First-principles data

## α-cristobalite SiO$_2$(101) surface with 4.9 single silanol groups per nm², band of the Si-O stretch of OH bonded to Ga and Si (one mode per cell) at the reacting site after the step O-SiMe3* + GaMe3 → O-GaMe2* + SiMe4 (earlier: SiMe3(NMe2) binds at O-H and loses NMe2 as HNMe2), cell area 1.6 nm²
GGA-PBEsol results
remark: not checked against measurements; the product may have lower forms; rough, from few k-points
absolute IR intensity A per cell (E ∥ surface, both directions summed): 200 km/mol

## (2×1)-reconstructed Ge(100) surface with each dimer capped by one OH and one H and all OH on the same side of the row, band of the antisymmetric N-C stretch of CH3 bonded to N (3 modes per cell) at the reacting site after the step O-H* + Hf(NMe2)4 → O-Hf(NMe2)3* + HNMe2, cell area 1.3 nm²
GGA-PBEsol results
remark: not checked against measurements; another conformer than in r2SCAN+rVV10; the product may have lower forms
integrated IR absorption intensity per cell, polarised along the surface normal: 41 km/mol

## amorphous HfO2 with 6.7 OH per nm², band of the antisymmetric deformation of CH3 bonded to Si (6 modes per cell) at the reacting site after the step O-H* + SiMe3(NMe2) → O-SiMe3* + HNMe2, 1.2 nm² cell
r2SCAN+rVV10 results
remark: not checked against measurements; one small patch, and a learned potential made the glass; the product may have lower forms
integrated IR absorption intensity per cell, polarised along the surface normal: 3.2 km/mol

## otherwise H-terminated Si(001)-2×1, band of the Si-Si stretch of SiH2 bonded to two Si (mixed with the Si-Si stretch of SiH3 bonded to Si; one mode per cell) at the reacting site after the step Si2H6(g) → Si2H5* + H* (at the two atoms of one dimer (bare Si and bare Si)), cell area 2.4 nm²
rev-vdW-DF2 results
remark: not checked against measurements; the product may have lower forms
integrated IR absorption intensity per cell, polarised along the surface normal: 0.2 km/mol

## adsorbate-free Ru(0001), band of the skeletal bend at C bonded to O and Ru (mixed with the skeletal bend at Ru bonded to C and 9 Ru; 2 modes per cell) at the reacting site after the step CoCp(CO)2 → Co(C5H5)(CO)* + CO*, cell area 1.0 nm²
GGA-PBEsol results
remark: not checked against measurements; the product may have lower forms
integrated IR absorption intensity per cell, polarised along the surface normal: 0.0 km/mol

## amorphous InGaZnO4 with 6.9 OH per nm², band of the Hf-Cl stretch of Cl bonded to Hf (one mode per cell) at the reacting site after the step O-H* + O-HfCl3* → (O)2HfCl2* + HCl (earlier: HfCl4 binds at O-H and loses Cl as HCl), 1.2 nm² cell
GGA-PBEsol results
remark: not checked against measurements; one small patch, and a learned potential made the glass; the product may have lower forms; less sure, as it couples to atoms that were held
integrated IR absorption intensity per cell, polarised along the surface normal: 1.4 km/mol

## H-saturated Si$_{0.5}$Ge$_{0.5}$(100)-(2×1) with one H per dimerized surface atom, band of the bend of SiH bonded to two Ge and Si (2 modes per cell) at the reacting site before the step Si-H* + MoO2Cl2 → Si-MoO2Cl* + HCl, cell area 1.2 nm²
r2SCAN+rVV10 results
remark: not checked against measurements; one random arrangement of the alloy
integrated IR absorption intensity per cell, polarised along the surface normal: 0.3 km/mol

## hydroxylated bixbyite Y$_2$O$_3$(111) surface with 3.1 bridging OH/nm², band of the Mo-Cl stretch of Cl bonded to Mo (mixed with the skeletal bend at Mo bonded to Cl and three O; one mode per cell) at the reacting site after the step O-H* + MoO2Cl2 → O-MoO2Cl* + HCl, cell area 1.9 nm²
r2SCAN+rVV10 results
remark: not checked against measurements; the product may have lower forms
integrated IR absorption intensity per cell, polarised along the surface normal: 73 km/mol

## β-Si$_3$N$_4$(0001) with 6.0 NH$_2$/nm² and 6.0 NH/nm², band of the wag of NH2 bonded to two Si (one mode per cell) at the reacting site after the step N-H* + MoF6 → N-MoF5* + HF, cell area 1.5 nm²
rev-vdW-DF2 results
remark: not checked against measurements; other bonds also changed, which the equation doesn't show; the product may have lower forms
integrated IR absorption intensity per cell, polarised along the surface normal: 12 km/mol

## adsorbate-free Al(111), band of the antisymmetric C-H stretch of CH2 bonded to C and Ru (2 modes per cell) at the reacting site after the step Ru(dmbd)(CO)3 → Ru(dmbd)(CO)2* + CO* (dmbd = 2,3-dimethylbutadiene), cell area 1.1 nm²
r2SCAN+rVV10 results
remark: not checked against measurements; the product may have lower forms
integrated IR absorption intensity per cell, polarised along the surface normal: 2.3 km/mol

## hydroxyl-terminated α-Al$_2$O$_3$(0001) (15.3 μ-OH/nm²), band of the bend of CH bonded to two C and Ru (mixed with the C-C stretch of CH bonded to two C and Ru; the 3rd highest in wavenumber of 5 such; 3 modes per cell) at the reacting site after the step O-H* + Ru(EtCp)2 → O-Ru(EtCp)* + EtCpH, cell area 1.4 nm²
rev-vdW-DF2 results
remark: not checked against measurements; the product may have lower forms
integrated IR absorption intensity per cell, polarised along the surface normal: 19 km/mol

## bare Mo(110), band of the bend of CH bonded to two C and Mo (the 6th highest in wavenumber of 6 such; 2 modes per cell) at the reacting site after the step aniline → NHPh* + H* (aniline dissociates at a bond to H), 1.1 nm² cell
rev-vdW-DF2 results
remark: not checked against measurements; the product may have lower forms
integrated IR absorption intensity per cell, polarised along the surface normal: 7.0 km/mol

## adsorbate-free Cu(111), band of the bend of NH bonded to C and two Cu (the highest in wavenumber of 4 such; one mode per cell) at the reacting site after the step aniline → NHPh* + H* (aniline dissociates at a bond to H), cell area 0.9 nm²
r2SCAN+rVV10 results
remark: not checked against measurements; the product may have lower forms
integrated IR absorption intensity per cell, polarised along the surface normal: 7.2 km/mol